BiK₂SbTe₄ in C2/m, #12 was studied in PBEsol, where its incompressibility equals 28 GPa.

Within PET-MAD-S 1.6 (machine-learned potential), strontium magnesium fluoride (SrMgF₄) in P4/nmm, #129 is found to have a ΔEf of -3.88 eV per atom.

Within PBEsol, MgLa2Ni2 in P4/mbm (+2% biaxial strain in the (001) plane) is found to have a mean biaxial stress (tension positive) of 1.312 GPa.

montroydite (HgO) in Pnma was studied in r²SCAN, where its electron band mass equals 1.30 m_e.

Within PBE, ordered W₀.₅Mo₀.₅Pt in Pm, #6 (+1.5% axial strain in the [001] direction) is found to have an electronic DOS in a window of about ±0.2 eV centered on the Fermi energy of 0.774 states/eV per atom.

Within PBEsol, manganese gold oxide (Mn₃Au₃O₈) in R32, #155 is found to have an electronic DOS in a window of about ±0.4 eV centered on the Fermi energy of 0.297 states/eV per atom, a DOS spin polarization near EF of -30.38 % and a highest spin moment of any atom of 3.351 μ_B.

Within HSE06, a free-standing 2D crystal of cadmium chloride (CdCl₂) is found to have a calculated minimum direct band gap of 5.334 eV.

Within PBE, KLaHf2O6 in Pmm2 is found to have a calculated band gap of 3.56 eV.

hafnium tungsten nitride (Hf₂W₃N₅) in P6̄m2, #187 was studied in PBE, where its V/N equals 11.0 Å3/atom.

iron titanium sulfide (FeTi₂S₄) in C2/m, #12 ((001)-plane biaxial strain: +1%) was studied in SevenNet-0 (machine-learned potential), where its total energy per atom referenced to zero strain equals 0.805 meV per atom and its mean biaxial stress (tension positive) equals 0.774 GPa.

Within PBE, Hg₄GeS₆ in Cc, #9 ((001)-plane biaxial strain: +1.5%) is found to have a calculated band gap of 0.38 eV.

yttrium lutetium oxide (YLuO₃) in P3m1, #156 was studied in PBEsol, where its electron band mass equals 0.80 m_e.